Simulation summary

- Cu₂NiBa (R3m, no. 160): PBEsol lowest zone-centre optic mode frequency (negative when imaginary) 44.83 cm^-1
- Zn₃Cd₃S₂Se₄ (P3m1, no. 156): PBEsol lowest zone-centre optic mode frequency (negative when imaginary) 24.68 cm^-1
- MoW₃ (R3̄m, no. 166): r²SCAN density of states within about 0.4 eV of the Fermi energy 0.463 states/eV per atom, frequency of the highest optical mode at Γ in the computed cell 236.8 cm^-1
- Ga₂La₄O (I4/mmm, no. 139): r²SCAN density of states within about 0.2 eV of the Fermi energy 0.615 states/eV per atom
- Lu₂MgSiO₆ (R3̄, no. 148): PBEsol average volume per atom 10 Å³/atom
- AuCrLu₂C (P4/mmm, no. 123), at 4 GPa: PBEsol+DMFT largest long-lived d-shell local moment in the paramagnetic state 2.297 μ_B, largest instantaneous d-shell moment m_inst 2.822 μ_B
- YNbO₄ (yttrium niobate) (Cmc2₁, no. 36): MACE-MPA-0 (machine-learned potential) incompressibility 101 GPa
- TiTaNbC3 (P4mm): r²SCAN mass per unit volume 9.108 g/cc, average nearest-neighbour interatomic distance 2.173 Å, a 3.136 Å, c-axis lattice parameter 13.27 Å, average distance from the Ti site to its 6 nearest neighbors 2.200 Å
- VTiB₄ (P6/mmm, no. 191): r²SCAN+SOC formation energy per atom -0.9 eV/atom
- Ag₂PtZr (Cmcm, no. 63): PBEsol mass per unit volume 11.96 g/cc, average nearest-neighbour interatomic distance 2.708 Å, a 5.414 Å, lattice parameter b 11.05 Å, c-axis lattice parameter 4.661 Å, average distance from the Ag site to its 12 nearest neighbors 2.931 Å
- VCdMgO₄ (Cm, no. 8): r²SCAN (remark: doubtful) reciprocal of the direction-averaged inverse hole effective mass 3.988 m0
- kutnahorite (MnCaC₂O₆): HSE06 net magnetic moment μ 0.5 μ_B/atom